Computed values

Calculations on Mn3NbCd8 (space group P3m1) (at 10 GPa) with r²SCAN yield a magnetization M of 0.81 μ_B/atom.
With GGA-PBEsol, we obtain for Fe3GaBa2O8 (space group P3) (remark: not the ground state) a magnetization M of 1.07 μ_B/atom.